DFT results

Task: estimate the HSE06 + transition-state theory with a kT/h prefactor result for As_2O≡Ga• near Al₂O₃ on cation-terminated In₀.₅Ga₀.₅As(001) (0.5 Å into the In0.5Ga0.5As from interface 2, the lower cation-terminated (001) face of In0.5Ga0.5As against Al2O3, total charge +1, reaction: Ga-H + H on an anion → bare Ga + H2) (remark: one path at one site in one model; not checked against measurements).
Answer: base-10 logarithm of the zero-point-corrected forward rate in s⁻¹ at 125 °C 2.6, base-10 logarithm of the zero-point-corrected forward rate in s⁻¹ at 400 °C 7.1, log10(k_reverse [s⁻¹]) at 125 °C, incl. ZPE 8.8 and log10(k_reverse [s⁻¹]) at 400 °C, incl. ZPE 10.7

Q: What does r2SCAN+rVV10 give for one Ne atom in amorphous ZrO₂ network (in the ring of 4 Zr and 4 O forming one cell's limiting constriction, whose centre lies 1.53 Å from the nearest atom of the undistorted network, shortest contact 2.11 Å for Ne···O) (remark: not checked against measurements; a learned potential made the glass)?
A: The activation energy for permeation, from the gas phase to the top of the easiest path through the glass is 2.98 eV, the ETS − E_min for diffusion (TS: highest point of the easiest path through the glass, min: lowest-energy site) is 2.41 eV and the ZPE correction to the permeation barrier is 0.05 eV.

Q: What does r2SCAN+rVV10 give for the reaction SnCl4(g) → SnCl3* + Cl* (dissociative adsorption) at neighbouring atoms of two dimers in one row (bare Si and bare Si) on otherwise H-passivated Si(001)-2×1 surface (2.36 nm² surface cell) (remark: not checked against measurements)?
A: The reaction energy relative to the separated reactants is -3.38 eV.

Task: estimate the PBEsol on HSE06 geometries result for C on Al's site next to a vacancy of Al in alpha-Al2O3 [R-3c] (charge +1, spin 3/2, about C1 symmetry, nucleus: O with 4 Al at 1.85 to 2.07 Å, 2.44 Å from the atom with the most spin) (remark: a state with opposed spins is lower; the ground state is unsure; the sign means little, as η is near 1).
Answer: nuclear quadrupole coupling constant of ¹⁷O 0.89 MHz